| crystal | space group | case | functional | remark | result |
|---|---|---|---|---|---|
| CoSe2Ti3Zr3 | P-62m | - | HISS | - | calculated band gap 0.00 eV |
| ordered Ge0.3Si0.7 | Imm2 | -0.5% strain applied along the [010] axis | r²SCAN | - | energy relative to the unstrained cell 0.271 meV/atom; uniaxial stress, positive in tension -0.836 GPa |
| HfSi6Ta2 | C222 | - | MS-B86bl | - | volume 14.9 Å³/atom |
| ordered Si0.5Sn0.5 | P-6m2 | - | r²SCAN | without LO-TO splitting | highest zone-center phonon 442 cm-1 |
| Hf3N8Si3 | R-3m | - | HSE | - | volume 10.7 Å³/atom |
| ordered Ga0.25In0.75As | P2/m | pressure: 6 GPa | GGA-PBEsol | - | density of states within about 0.2 eV of the Fermi level 0.369 states/eV per atom |
| layered LiNbO2 | - | - | GW (G₀W₀@r2SCAN) | - | calculated band gap 2.53 eV |
| Fe4ScTi | F-43m | - | r2SCAN+rVV10 | doubtful | magnetic moment 1.13 μB/atom |